Formula, Symmetry, Method, Result
NiTe, R-3m, rVV10, density of states within about 0.2 eV of the Fermi level 0.748 states/eV per atom; mean Fermi velocity 4.614 10⁵ m/s
AuZn2Ga, P4/mmm, PET-MAD-S 1.6 (machine-learned potential), energy of formation -0.1 eV per atom
AsInO4, "Cmmm, orthorhombic", r2SCAN, hole mass (harmonic mean over directions) 1.516 m_e
VCo, P21/m, r2SCAN, mean distance from the Co site to its 12 nearest neighbours 2.539 Å